Relaxed structures from a DFT study of these cases:
- Mo(CO)6 adsorbed on a full inhibitor layer of N,N-dimethylaniline (bound by PhNMe2 → C8H10N* + ½ H2; 2.2 per nm²) on bare TiN(100)
- Mo(CO)6 adsorbed on a full inhibitor layer of N,N-dimethylaniline (bound by PhNMe2 → C8H10N* + ½ H2; 2.2 per nm²), less one molecule per cell, on bare TiN(100)

They can include metastable forms and reference structures, such as a clean host or a free molecule. Learned potentials proposed many of the starting structures, and made any amorphous part.

A slab (C38H40MoN84O6Ti80), relaxed in r2SCAN+rVV10 with the first 80 atoms held:
249
Lattice="13.3585 0 0 0 13.3585 0 0 0 30" pbc="T T F"
N 0 0 6
N 6.679 0 6
Ti 4.676 0.668 6
Ti 11.355 0.668 6
N 2.672 1.336 6
N 9.351 1.336 6
Ti 0.668 2.004 6
Ti 7.347 2.004 6
N 5.343 2.672 6
N 12.023 2.672 6
Ti 3.34 3.34 6
Ti 10.019 3.34 6
N 1.336 4.008 6
N 8.015 4.008 6
Ti 6.011 4.676 6
Ti 12.691 4.676 6
N 4.008 5.343 6
N 10.687 5.343 6
Ti 2.004 6.011 6
Ti 8.683 6.011 6
N 0 6.679 6
N 6.679 6.679 6
Ti 4.676 7.347 6
Ti 11.355 7.347 6
N 2.672 8.015 6
N 9.351 8.015 6
Ti 0.668 8.683 6
Ti 7.347 8.683 6
N 5.343 9.351 6
N 12.023 9.351 6
Ti 3.34 10.019 6
Ti 10.019 10.019 6
N 1.336 10.687 6
N 8.015 10.687 6
Ti 6.011 11.355 6
Ti 12.691 11.355 6
N 4.008 12.023 6
N 10.687 12.023 6
Ti 2.004 12.691 6
Ti 8.683 12.691 6
Ti 0 0 8.112
Ti 6.679 0 8.112
N 4.676 0.668 8.112
N 11.355 0.668 8.112
Ti 2.672 1.336 8.112
Ti 9.351 1.336 8.112
N 0.668 2.004 8.112
N 7.347 2.004 8.112
Ti 5.343 2.672 8.112
Ti 12.023 2.672 8.112
N 3.34 3.34 8.112
N 10.019 3.34 8.112
Ti 1.336 4.008 8.112
Ti 8.015 4.008 8.112
N 6.011 4.676 8.112
N 12.691 4.676 8.112
Ti 4.008 5.343 8.112
Ti 10.687 5.343 8.112
N 2.004 6.011 8.112
N 8.683 6.011 8.112
Ti 0 6.679 8.112
Ti 6.679 6.679 8.112
N 4.676 7.347 8.112
N 11.355 7.347 8.112
Ti 2.672 8.015 8.112
Ti 9.351 8.015 8.112
N 0.668 8.683 8.112
N 7.347 8.683 8.112
Ti 5.343 9.351 8.112
Ti 12.023 9.351 8.112
N 3.34 10.019 8.112
N 10.019 10.019 8.112
Ti 1.336 10.687 8.112
Ti 8.015 10.687 8.112
N 6.011 11.355 8.112
N 12.691 11.355 8.112
Ti 4.008 12.023 8.112
Ti 10.687 12.023 8.112
N 2.004 12.691 8.112
N 8.683 12.691 8.112
N 0.001 0.005 10.246
N 6.68 0.006 10.247
Ti 4.702 0.658 10.229
Ti 11.38 0.657 10.228
N 2.681 1.338 10.24
N 9.359 1.338 10.241
Ti 0.67 1.995 10.236
Ti 7.349 1.996 10.24
N 5.344 2.671 10.243
N 12.022 2.671 10.24
Ti 3.338 3.377 10.229
Ti 10.016 3.376 10.228
Ti 6.005 4.675 10.241
Ti 12.685 4.675 10.236
N 4.01 5.342 10.248
N 10.69 5.342 10.242
Ti 2.02 5.989 10.229
Ti 8.698 5.989 10.229
N 0.002 6.682 10.241
N 6.681 6.681 10.243
Ti 4.656 7.315 10.217
Ti 11.335 7.316 10.214
N 2.669 8.015 10.24
N 9.347 8.015 10.239
Ti 0.674 8.7 10.23
Ti 7.352 8.7 10.231
N 5.339 9.351 10.244
N 12.018 9.351 10.243
Ti 3.327 10.03 10.234
Ti 10.005 10.031 10.234
N 1.339 10.686 10.25
Ti 6.042 11.375 10.227
Ti 12.721 11.375 10.226
N 4.007 12.026 10.24
N 10.685 12.025 10.24
Ti 1.966 12.685 10.232
Ti 8.645 12.685 10.232
N 1.331 4.002 10.252
N 8.009 4.003 10.255
N 8.018 10.686 10.251
Ti 2.666 1.341 12.223
Ti 9.345 1.341 12.223
Ti 5.359 2.67 12.233
Ti 12.037 2.67 12.228
Ti 6.664 6.68 12.226
Ti 13.346 6.681 12.223
Ti 2.669 8.012 12.234
Ti 9.349 8.012 12.232
Ti 5.342 9.349 12.221
Ti 12.022 9.348 12.221
Ti 4.017 12.026 12.232
Ti 10.695 12.025 12.232
N 3.353 3.329 12.331
N 10.034 3.33 12.331
Ti 1.356 4.021 12.342
Ti 8.043 4.027 12.348
N 1.98 6.024 12.319
N 8.662 6.025 12.321
N 4.676 7.356 12.341
N 11.357 7.358 12.333
N 6 11.333 12.328
N 12.679 11.332 12.325
N 2.019 12.702 12.331
N 8.699 12.701 12.334
N 4.669 0.673 12.353
N 11.348 0.673 12.351
N 0.672 2.002 12.376
N 7.353 2.004 12.386
N 6.012 4.681 12.384
N 12.693 4.68 12.375
Ti 10.683 5.326 12.438
N 0.658 8.676 12.379
N 7.337 8.676 12.377
N 3.347 10.015 12.377
N 10.026 10.014 12.377
Ti 1.332 10.703 12.35
Ti 8.009 10.701 12.352
Ti 3.993 5.324 12.453
Ti 0.015 13.34 12.451
Ti 6.698 13.34 12.455
C 3.535 5.554 14.626
C 10.31 5.564 14.609
C 6.53 12.942 14.629
C 13.192 12.931 14.624
H 1.881 1.866 14.676
N 1.621 3.962 14.717
N 8.355 4.03 14.736
N 1.398 10.986 14.734
N 8.054 10.965 14.74
H 3.515 11.143 14.721
H 10.172 11.087 14.74
H 11.835 1.225 14.85
H 8.566 1.926 14.754
H 3.405 2.833 14.772
H 10.109 2.858 14.756
H 13.179 2.925 14.78
H 6.521 3.047 14.85
H 12.013 6.863 14.844
H 2.295 9.095 14.781
H 8.92 9.057 14.796
H 2.629 12.706 14.751
H 9.313 12.663 14.761
H 5.23 1.281 14.862
H 5.161 6.945 14.876
C 2.376 2.745 15.109
C 9.094 2.806 15.14
H 13.007 4.669 15.069
H 6.412 4.794 15.133
H 0.556 9.085 15.144
H 7.177 9.077 15.145
C 9.315 11.642 15.135
C 2.65 11.684 15.122
C 12.259 0.348 15.334
C 5.624 0.388 15.341
C 0.262 3.794 15.267
C 7.008 3.903 15.317
C 2.348 5.125 15.261
C 9.121 5.178 15.262
C 11.077 6.523 15.289
C 4.235 6.564 15.307
C 1.49 9.624 15.294
C 8.12 9.601 15.302
C 0.294 11.788 15.31
C 6.962 11.787 15.313
H 2.364 2.633 16.199
H 9.126 2.735 16.234
H 2.746 11.709 16.213
H 9.402 11.67 16.227
H 0.28 3.583 16.343
H 7.055 3.697 16.392
C 1.864 5.739 16.417
C 8.689 5.805 16.432
H 1.748 9.631 16.358
H 8.367 9.603 16.368
C 10.699 7.114 16.492
C 3.789 7.167 16.482
C 11.793 0.042 16.609
C 5.15 0.092 16.616
C 6.462 11.445 16.571
C 13.165 11.437 16.57
H 0.929 5.432 16.867
H 7.744 5.543 16.889
H 4.362 7.969 16.936
C 2.578 6.769 17.024
C 9.475 6.776 17.046
H 11.337 7.853 16.967
H 11.072 0.688 17.1
H 4.45 0.76 17.109
H 0.151 10.545 17.076
H 6.777 10.54 17.074
C 12.235 12.24 17.223
C 5.554 12.273 17.224
O 4.494 3.739 17.298
H 2.181 7.244 17.915
H 9.13 7.252 17.957
C 4.935 4.286 18.197
H 5.181 11.994 18.203
H 11.872 11.955 18.203
O 6.572 7.845 18.416
C 6.28 6.858 18.913
O 8.533 3.72 19.217
C 7.545 4.241 19.451
Mo 5.744 5.133 19.891
C 3.932 5.994 20.331
O 2.927 6.471 20.586
C 5.183 3.45 20.924
O 4.867 2.521 21.505
C 6.544 5.889 21.622
O 6.985 6.294 22.594

A slab (C38H40MoN84O6Ti80), relaxed in r2SCAN+rVV10 with the first 80 atoms held:
249
Lattice="13.3585 0 0 0 13.3585 0 0 0 30" pbc="T T F"
N 0 0 6
N 6.679 0 6
Ti 4.676 0.668 6
Ti 11.355 0.668 6
N 2.672 1.336 6
N 9.351 1.336 6
Ti 0.668 2.004 6
Ti 7.347 2.004 6
N 5.343 2.672 6
N 12.023 2.672 6
Ti 3.34 3.34 6
Ti 10.019 3.34 6
N 1.336 4.008 6
N 8.015 4.008 6
Ti 6.011 4.676 6
Ti 12.691 4.676 6
N 4.008 5.343 6
N 10.687 5.343 6
Ti 2.004 6.011 6
Ti 8.683 6.011 6
N 0 6.679 6
N 6.679 6.679 6
Ti 4.676 7.347 6
Ti 11.355 7.347 6
N 2.672 8.015 6
N 9.351 8.015 6
Ti 0.668 8.683 6
Ti 7.347 8.683 6
N 5.343 9.351 6
N 12.023 9.351 6
Ti 3.34 10.019 6
Ti 10.019 10.019 6
N 1.336 10.687 6
N 8.015 10.687 6
Ti 6.011 11.355 6
Ti 12.691 11.355 6
N 4.008 12.023 6
N 10.687 12.023 6
Ti 2.004 12.691 6
Ti 8.683 12.691 6
Ti 0 0 8.112
Ti 6.679 0 8.112
N 4.676 0.668 8.112
N 11.355 0.668 8.112
Ti 2.672 1.336 8.112
Ti 9.351 1.336 8.112
N 0.668 2.004 8.112
N 7.347 2.004 8.112
Ti 5.343 2.672 8.112
Ti 12.023 2.672 8.112
N 3.34 3.34 8.112
N 10.019 3.34 8.112
Ti 1.336 4.008 8.112
Ti 8.015 4.008 8.112
N 6.011 4.676 8.112
N 12.691 4.676 8.112
Ti 4.008 5.343 8.112
Ti 10.687 5.343 8.112
N 2.004 6.011 8.112
N 8.683 6.011 8.112
Ti 0 6.679 8.112
Ti 6.679 6.679 8.112
N 4.676 7.347 8.112
N 11.355 7.347 8.112
Ti 2.672 8.015 8.112
Ti 9.351 8.015 8.112
N 0.668 8.683 8.112
N 7.347 8.683 8.112
Ti 5.343 9.351 8.112
Ti 12.023 9.351 8.112
N 3.34 10.019 8.112
N 10.019 10.019 8.112
Ti 1.336 10.687 8.112
Ti 8.015 10.687 8.112
N 6.011 11.355 8.112
N 12.691 11.355 8.112
Ti 4.008 12.023 8.112
Ti 10.687 12.023 8.112
N 2.004 12.691 8.112
N 8.683 12.691 8.112
N 0.001 0.005 10.246
N 6.68 0.006 10.247
Ti 4.702 0.658 10.229
Ti 11.38 0.657 10.228
N 2.681 1.338 10.24
N 9.359 1.338 10.241
Ti 0.67 1.995 10.236
Ti 7.349 1.997 10.24
N 5.344 2.672 10.243
N 12.022 2.671 10.24
Ti 3.338 3.377 10.229
Ti 10.016 3.376 10.228
Ti 6.005 4.675 10.241
Ti 12.685 4.675 10.235
N 4.01 5.342 10.249
N 10.69 5.342 10.242
Ti 2.02 5.989 10.228
Ti 8.698 5.989 10.229
N 0.003 6.682 10.241
N 6.681 6.681 10.243
Ti 4.656 7.315 10.217
Ti 11.335 7.316 10.214
N 2.669 8.015 10.24
N 9.347 8.015 10.239
Ti 0.674 8.7 10.23
Ti 7.352 8.7 10.23
N 5.338 9.351 10.244
N 12.018 9.351 10.243
Ti 3.327 10.03 10.234
Ti 10.005 10.031 10.234
N 1.339 10.686 10.249
Ti 6.042 11.375 10.227
Ti 12.721 11.375 10.225
N 4.007 12.026 10.24
N 10.685 12.026 10.24
Ti 1.967 12.685 10.231
Ti 8.645 12.685 10.232
N 1.331 4.002 10.251
N 8.009 4.003 10.256
N 8.018 10.686 10.25
Ti 2.667 1.341 12.222
Ti 9.345 1.341 12.223
Ti 5.359 2.67 12.233
Ti 12.037 2.67 12.229
Ti 6.665 6.68 12.226
Ti 13.346 6.681 12.224
Ti 2.669 8.012 12.234
Ti 9.349 8.012 12.232
Ti 5.342 9.349 12.221
Ti 12.021 9.348 12.221
Ti 4.017 12.026 12.231
Ti 10.695 12.025 12.232
N 3.353 3.329 12.33
N 10.034 3.329 12.331
Ti 1.356 4.019 12.341
Ti 8.042 4.027 12.349
N 1.979 6.023 12.318
N 8.662 6.025 12.322
N 4.676 7.356 12.342
N 11.357 7.358 12.333
Ti 1.332 10.703 12.35
N 6 11.333 12.326
N 12.679 11.332 12.323
N 2.018 12.702 12.331
N 8.699 12.7 12.334
N 4.669 0.673 12.353
N 11.348 0.673 12.351
N 0.672 2.001 12.376
N 7.353 2.004 12.387
N 6.012 4.681 12.385
N 12.693 4.68 12.375
Ti 10.683 5.325 12.436
N 0.658 8.677 12.379
N 7.337 8.676 12.377
N 3.347 10.015 12.377
N 10.026 10.014 12.378
Ti 8.009 10.699 12.352
Ti 3.993 5.325 12.454
Ti 0.015 13.341 12.451
Ti 6.698 13.34 12.455
C 3.521 5.56 14.628
C 10.319 5.555 14.607
C 6.528 12.936 14.628
C 13.182 12.928 14.624
H 1.915 1.861 14.677
N 1.622 3.951 14.713
N 8.354 4.033 14.739
N 1.388 10.985 14.729
N 8.048 10.957 14.735
H 10.166 11.101 14.744
H 3.504 11.163 14.727
H 8.543 1.926 14.757
H 10.096 2.843 14.756
H 3.424 2.851 14.771
H 13.202 2.88 14.781
H 12.033 6.841 14.839
H 2.312 9.108 14.784
H 8.94 9.062 14.8
H 2.602 12.717 14.752
H 9.29 12.669 14.761
H 11.828 1.222 14.858
H 5.24 1.282 14.871
H 6.507 3.073 14.852
H 5.13 6.969 14.886
C 2.396 2.748 15.107
C 9.081 2.802 15.142
H 12.994 4.623 15.056
H 6.42 4.821 15.14
H 0.57 9.071 15.132
H 7.194 9.058 15.135
C 9.301 11.648 15.135
C 2.632 11.696 15.123
C 12.244 0.337 15.334
C 5.622 0.379 15.342
C 0.266 3.762 15.262
C 7.005 3.921 15.322
C 2.329 5.127 15.253
C 9.133 5.172 15.267
C 11.099 6.504 15.289
C 4.202 6.585 15.307
C 1.494 9.625 15.289
C 8.127 9.595 15.299
C 0.275 11.775 15.301
C 6.948 11.77 15.303
H 2.386 2.639 16.198
H 9.114 2.73 16.237
H 2.72 11.721 16.215
H 9.383 11.675 16.227
H 0.286 3.56 16.339
H 7.049 3.711 16.396
C 1.82 5.752 16.392
C 8.717 5.791 16.446
H 1.743 9.637 16.355
H 8.364 9.603 16.368
C 10.735 7.087 16.5
C 3.73 7.199 16.467
C 6.428 11.411 16.548
C 13.127 11.405 16.548
C 11.764 0.016 16.6
C 5.131 0.069 16.608
H 0.881 5.442 16.831
H 7.774 5.53 16.909
H 4.286 8.015 16.918
C 2.513 6.798 16.995
H 11.382 7.817 16.976
H 0.101 10.503 17.043
H 6.729 10.496 17.04
H 4.432 0.736 17.103
H 11.04 0.658 17.093
C 9.514 6.752 17.062
C 5.517 12.237 17.201
C 12.191 12.202 17.201
O 4.487 3.8 17.365
H 2.096 7.282 17.87
H 9.182 7.22 17.981
C 4.933 4.395 18.23
O 6.598 7.939 18.198
H 5.127 11.944 18.17
H 11.813 11.902 18.171
C 6.304 6.989 18.763
O 8.526 3.841 19.3
C 7.546 4.394 19.488
Mo 5.76 5.344 19.863
C 3.964 6.258 20.257
O 2.97 6.768 20.493
C 5.182 3.748 21.019
C 6.585 6.223 21.521
O 4.859 2.867 21.668
O 7.046 6.706 22.448

A slab (C38H40MoN84O6Ti80), relaxed in r2SCAN+rVV10 with the first 80 atoms held:
249
Lattice="13.3585 0 0 0 13.3585 0 0 0 30" pbc="T T F"
N 0 0 6
N 6.679 0 6
Ti 4.676 0.668 6
Ti 11.355 0.668 6
N 2.672 1.336 6
N 9.351 1.336 6
Ti 0.668 2.004 6
Ti 7.347 2.004 6
N 5.343 2.672 6
N 12.023 2.672 6
Ti 3.34 3.34 6
Ti 10.019 3.34 6
N 1.336 4.008 6
N 8.015 4.008 6
Ti 6.011 4.676 6
Ti 12.691 4.676 6
N 4.008 5.343 6
N 10.687 5.343 6
Ti 2.004 6.011 6
Ti 8.683 6.011 6
N 0 6.679 6
N 6.679 6.679 6
Ti 4.676 7.347 6
Ti 11.355 7.347 6
N 2.672 8.015 6
N 9.351 8.015 6
Ti 0.668 8.683 6
Ti 7.347 8.683 6
N 5.343 9.351 6
N 12.023 9.351 6
Ti 3.34 10.019 6
Ti 10.019 10.019 6
N 1.336 10.687 6
N 8.015 10.687 6
Ti 6.011 11.355 6
Ti 12.691 11.355 6
N 4.008 12.023 6
N 10.687 12.023 6
Ti 2.004 12.691 6
Ti 8.683 12.691 6
Ti 0 0 8.112
Ti 6.679 0 8.112
N 4.676 0.668 8.112
N 11.355 0.668 8.112
Ti 2.672 1.336 8.112
Ti 9.351 1.336 8.112
N 0.668 2.004 8.112
N 7.347 2.004 8.112
Ti 5.343 2.672 8.112
Ti 12.023 2.672 8.112
N 3.34 3.34 8.112
N 10.019 3.34 8.112
Ti 1.336 4.008 8.112
Ti 8.015 4.008 8.112
N 6.011 4.676 8.112
N 12.691 4.676 8.112
Ti 4.008 5.343 8.112
Ti 10.687 5.343 8.112
N 2.004 6.011 8.112
N 8.683 6.011 8.112
Ti 0 6.679 8.112
Ti 6.679 6.679 8.112
N 4.676 7.347 8.112
N 11.355 7.347 8.112
Ti 2.672 8.015 8.112
Ti 9.351 8.015 8.112
N 0.668 8.683 8.112
N 7.347 8.683 8.112
Ti 5.343 9.351 8.112
Ti 12.023 9.351 8.112
N 3.34 10.019 8.112
N 10.019 10.019 8.112
Ti 1.336 10.687 8.112
Ti 8.015 10.687 8.112
N 6.011 11.355 8.112
N 12.691 11.355 8.112
Ti 4.008 12.023 8.112
Ti 10.687 12.023 8.112
N 2.004 12.691 8.112
N 8.683 12.691 8.112
N 0 0.007 10.248
N 6.679 0.005 10.244
Ti 4.702 0.658 10.23
Ti 11.379 0.659 10.227
N 2.68 1.339 10.244
N 9.358 1.335 10.244
Ti 0.671 1.998 10.241
Ti 7.348 1.996 10.237
N 5.342 2.671 10.245
N 12.023 2.672 10.245
Ti 3.336 3.377 10.234
Ti 10.016 3.373 10.23
Ti 6.007 4.673 10.235
Ti 12.687 4.675 10.241
N 4.011 5.343 10.237
N 10.691 5.341 10.243
Ti 2.017 5.988 10.228
Ti 8.699 5.987 10.227
N 0.003 6.681 10.238
N 6.683 6.681 10.239
Ti 4.658 7.317 10.214
Ti 11.338 7.314 10.215
N 2.668 8.015 10.239
N 9.349 8.014 10.239
Ti 0.671 8.699 10.233
Ti 7.354 8.703 10.23
N 5.339 9.35 10.235
N 12.018 9.35 10.242
Ti 3.328 10.03 10.234
Ti 10.007 10.03 10.231
N 1.339 10.685 10.249
Ti 6.042 11.372 10.221
Ti 12.721 11.375 10.224
N 4.005 12.026 10.237
N 10.684 12.026 10.245
Ti 1.964 12.686 10.226
Ti 8.644 12.684 10.242
N 1.332 4.003 10.262
N 8.01 4.001 10.256
N 8.018 10.687 10.253
Ti 2.667 1.339 12.225
Ti 9.337 1.329 12.232
Ti 5.351 2.678 12.237
Ti 12.036 2.672 12.23
Ti 6.67 6.674 12.22
Ti 13.343 6.675 12.223
Ti 2.665 8.019 12.231
Ti 9.352 8.012 12.229
Ti 5.346 9.345 12.215
Ti 12.023 9.35 12.221
Ti 4.006 12.021 12.226
Ti 10.698 12.026 12.235
N 11.351 0.674 12.341
N 10.034 3.328 12.331
Ti 8.049 4.02 12.35
N 1.984 6.029 12.329
N 8.66 6.022 12.325
N 4.679 7.363 12.333
N 11.355 7.356 12.341
Ti 1.335 10.698 12.345
N 5.995 11.33 12.317
N 12.68 11.331 12.318
N 2.016 12.701 12.33
N 4.664 0.668 12.363
N 0.674 2.003 12.384
N 7.346 2.002 12.364
N 3.354 3.33 12.365
Ti 1.389 4.027 12.36
N 6.016 4.682 12.361
N 12.69 4.679 12.366
Ti 10.668 5.334 12.447
Ti 3.998 5.36 12.426
N 0.659 8.678 12.385
N 7.345 8.674 12.368
N 3.347 10.016 12.381
N 10.029 10.018 12.366
Ti 8.011 10.711 12.357
N 8.699 12.695 12.371
Ti 0.021 13.339 12.449
Ti 6.659 13.323 12.444
C 10.278 5.537 14.617
C 3.808 5.551 14.592
C 13.147 12.864 14.622
C 6.606 13.054 14.619
H 8.403 1.805 14.659
H 10.02 2.609 14.714
H 6.426 3.156 14.707
N 8.368 3.918 14.728
H 5.443 6.949 14.724
N 1.408 10.982 14.744
H 3.499 11.315 14.72
H 11.725 1.101 14.832
H 5.251 1.35 14.837
N 1.706 4.173 14.801
H 12.966 4.477 14.805
H 11.85 6.993 14.816
H 7.127 8.866 14.814
H 2.48 9.191 14.829
H 9.45 9.523 14.81
H 5.848 10.12 14.788
N 7.826 10.861 14.776
H 2.488 12.797 14.765
H 0.786 2.27 14.865
H 0.601 5.948 14.904
H 2.558 2.263 15.019
C 8.997 2.623 15.081
H 0.734 9.01 15.108
H 9.88 11.213 15.14
C 2.597 11.781 15.134
C 0.504 4.911 15.24
H 6.533 4.864 15.164
C 6.828 9.844 15.191
C 12.109 0.187 15.276
C 1.639 2.786 15.303
C 6.998 3.891 15.27
C 9.19 4.994 15.328
C 4.723 6.359 15.294
C 11.02 6.503 15.321
C 1.604 9.634 15.308
C 9.136 10.436 15.316
C 0.226 11.69 15.274
C 5.922 0.672 15.364
C 2.873 4.884 15.391
C 7.354 12.14 15.378
H 9.009 2.494 16.171
H 2.696 11.806 16.226
H 6.969 3.575 16.317
H 0.403 4.925 16.331
H 6.744 9.807 16.283
H 1.55 2.742 16.395
H 1.801 9.662 16.386
H 9.097 10.221 16.388
C 12.968 11.212 16.431
C 11.487 13.095 16.44
O 11.656 3.185 16.547
C 8.886 5.396 16.632
C 10.743 6.907 16.624
C 6.047 0.827 16.74
C 4.775 6.456 16.678
C 2.934 4.934 16.788
C 7.545 12.316 16.751
H 10.651 0.288 16.86
H 13.299 10.298 16.907
C 11.908 11.905 17.01
H 11.358 7.662 17.106
H 8.043 4.974 17.163
H 5.511 7.094 17.158
H 5.49 1.601 17.26
C 9.659 6.35 17.284
H 8.165 11.637 17.322
H 2.219 4.389 17.392
C 3.884 5.708 17.437
C 6.911 13.349 17.432
C 11.86 2.937 17.64
H 11.425 11.51 17.897
H 9.406 6.648 18.295
H 7.068 0.107 18.498
O 1.143 0.449 18.498
H 3.904 5.742 18.52
C 0.344 1.159 18.898
O 10.065 0.155 19.575
C 10.86 0.976 19.567
Mo 12.271 2.469 19.595
C 0.301 3.975 19.692
O 1.064 4.823 19.766
C 10.827 3.797 20.201
O 10.016 4.536 20.516
C 12.72 1.969 21.535
O 12.979 1.69 22.611

A slab (C30H30MoN83O6Ti80), relaxed in r2SCAN+rVV10 with the first 80 atoms held:
230
Lattice="13.3585 0 0 0 13.3585 0 0 0 25" pbc="T T F"
N 0 0 6
N 6.679 0 6
Ti 4.676 0.668 6
Ti 11.355 0.668 6
N 2.672 1.336 6
N 9.351 1.336 6
Ti 0.668 2.004 6
Ti 7.347 2.004 6
N 5.343 2.672 6
N 12.023 2.672 6
Ti 3.34 3.34 6
Ti 10.019 3.34 6
N 1.336 4.008 6
N 8.015 4.008 6
Ti 6.011 4.676 6
Ti 12.691 4.676 6
N 4.008 5.343 6
N 10.687 5.343 6
Ti 2.004 6.011 6
Ti 8.683 6.011 6
N 0 6.679 6
N 6.679 6.679 6
Ti 4.676 7.347 6
Ti 11.355 7.347 6
N 2.672 8.015 6
N 9.351 8.015 6
Ti 0.668 8.683 6
Ti 7.347 8.683 6
N 5.343 9.351 6
N 12.023 9.351 6
Ti 3.34 10.019 6
Ti 10.019 10.019 6
N 1.336 10.687 6
N 8.015 10.687 6
Ti 6.011 11.355 6
Ti 12.691 11.355 6
N 4.008 12.023 6
N 10.687 12.023 6
Ti 2.004 12.691 6
Ti 8.683 12.691 6
Ti 0 0 8.112
Ti 6.679 0 8.112
N 4.676 0.668 8.112
N 11.355 0.668 8.112
Ti 2.672 1.336 8.112
Ti 9.351 1.336 8.112
N 0.668 2.004 8.112
N 7.347 2.004 8.112
Ti 5.343 2.672 8.112
Ti 12.023 2.672 8.112
N 3.34 3.34 8.112
N 10.019 3.34 8.112
Ti 1.336 4.008 8.112
Ti 8.015 4.008 8.112
N 6.011 4.676 8.112
N 12.691 4.676 8.112
Ti 4.008 5.343 8.112
Ti 10.687 5.343 8.112
N 2.004 6.011 8.112
N 8.683 6.011 8.112
Ti 0 6.679 8.112
Ti 6.679 6.679 8.112
N 4.676 7.347 8.112
N 11.355 7.347 8.112
Ti 2.672 8.015 8.112
Ti 9.351 8.015 8.112
N 0.668 8.683 8.112
N 7.347 8.683 8.112
Ti 5.343 9.351 8.112
Ti 12.023 9.351 8.112
N 3.34 10.019 8.112
N 10.019 10.019 8.112
Ti 1.336 10.687 8.112
Ti 8.015 10.687 8.112
N 6.011 11.355 8.112
N 12.691 11.355 8.112
Ti 4.008 12.023 8.112
Ti 10.687 12.023 8.112
N 2.004 12.691 8.112
N 8.683 12.691 8.112
N -0.001 0.005 10.248
N 6.679 0.001 10.246
Ti 4.697 0.66 10.228
Ti 11.37 0.659 10.237
N 2.678 1.339 10.24
N 9.358 1.333 10.244
Ti 0.665 1.993 10.241
Ti 7.353 1.973 10.235
N 5.343 2.67 10.244
N 12.025 2.669 10.243
Ti 10.021 3.342 10.237
Ti 3.332 3.375 10.227
N 8.008 4.002 10.242
Ti 5.985 4.678 10.225
Ti 12.697 4.672 10.239
N 4.005 5.343 10.244
N 10.69 5.339 10.237
Ti 2.022 5.99 10.226
Ti 8.692 6.009 10.224
N 0.004 6.683 10.241
N 6.678 6.68 10.239
Ti 4.659 7.316 10.213
Ti 11.343 7.335 10.219
N 2.67 8.015 10.239
N 9.348 8.02 10.235
Ti 0.674 8.7 10.229
Ti 7.35 8.698 10.224
N 5.339 9.353 10.24
N 12.02 9.355 10.243
Ti 3.326 10.031 10.232
Ti 10.004 10.03 10.233
N 1.34 10.687 10.25
Ti 6.043 11.378 10.226
Ti 12.723 11.374 10.229
N 4.008 12.026 10.238
N 10.687 12.024 10.243
Ti 1.97 12.685 10.228
Ti 8.654 12.695 10.239
N 1.331 4.002 10.255
N 8.018 10.689 10.252
Ti 2.667 1.346 12.223
Ti 5.356 2.67 12.235
Ti 12.029 2.669 12.233
Ti 8.015 4.014 12.226
Ti 6.67 6.674 12.224
Ti 13.35 6.684 12.224
Ti 2.671 8.012 12.232
Ti 9.345 8.017 12.223
Ti 5.343 9.347 12.216
Ti 12.024 9.344 12.225
Ti 4.017 12.025 12.229
Ti 10.698 12.021 12.235
N 11.359 0.667 12.349
Ti 9.341 1.335 12.282
N 3.352 3.332 12.336
Ti 1.354 4.03 12.349
Ti 10.687 5.355 12.277
N 1.979 6.026 12.317
N 4.679 7.356 12.331
Ti 1.338 10.7 12.349
N 5.998 11.329 12.33
N 12.682 11.333 12.334
N 2.021 12.702 12.323
N 8.699 12.691 12.339
N 4.667 0.671 12.351
N 0.671 2.005 12.385
N 7.343 2.013 12.384
N 10.02 3.343 12.371
N 6.015 4.677 12.379
N 12.693 4.682 12.374
Ti 3.994 5.33 12.444
N 8.669 6.016 12.368
N 11.353 7.357 12.377
N 0.663 8.679 12.379
N 7.336 8.675 12.369
N 3.35 10.013 12.371
N 10.024 10.013 12.375
Ti 8.007 10.702 12.352
Ti 6.693 13.334 12.447
Ti 0.024 13.337 12.459
O 9.34 1.405 14.6
O 10.499 5.397 14.631
C 3.581 5.599 14.602
C 13.266 12.93 14.636
C 6.565 12.964 14.612
N 1.644 4.035 14.748
N 1.468 10.986 14.732
H 3.581 11.174 14.681
H 2.672 12.726 14.721
H 5.323 1.348 14.803
H 1.796 1.924 14.761
H 3.365 2.814 14.766
H 13.118 3.139 14.799
H 5.267 6.92 14.812
H 8.616 8.916 14.766
H 2.409 9.117 14.786
H 10.137 10.777 14.789
N 8.024 10.925 14.759
H 9.488 12.446 14.768
H 11.939 1.242 14.88
C 2.348 2.789 15.149
H 13.106 4.881 15.146
H 0.668 9.069 15.147
C 2.716 11.706 15.096
H 6.907 9.171 15.156
C 9.356 11.442 15.164
C 5.725 0.482 15.321
C 0.283 3.948 15.31
C 2.434 5.162 15.293
C 4.359 6.549 15.286
C 1.59 9.628 15.298
C 7.915 9.557 15.303
C 0.359 11.776 15.311
C 7.02 11.854 15.344
C 12.339 0.347 15.351
C 9.159 2.173 15.443
C 9.799 4.833 15.364
O 5.838 3.711 15.469
C 6.905 3.777 15.868
H 2.381 2.712 16.242
H 2.834 11.737 16.185
H 9.43 11.492 16.256
H 0.292 3.702 16.378
H 8.177 9.508 16.365
H 1.847 9.644 16.362
C 2.067 5.7 16.529
C 4.03 7.075 16.532
C 11.849 0.015 16.611
C 5.341 0.298 16.645
C 13.211 11.404 16.557
Mo 8.791 3.709 16.714
C 6.63 11.639 16.67
H 1.173 5.371 17.042
H 4.673 7.812 17.005
H 11.122 0.652 17.107
H 4.69 1.017 17.134
C 2.857 6.665 17.145
H 0.186 10.502 17.051
H 6.986 10.782 17.226
C 12.27 12.197 17.206
C 5.788 12.533 17.322
C 10.572 3.514 17.713
C 8.324 5.421 17.77
H 2.557 7.073 18.104
C 7.984 2.457 18.159
H 11.886 11.893 18.173
O 11.552 3.413 18.294
O 8.058 6.397 18.303
H 5.502 12.35 18.351
O 7.588 1.766 18.976
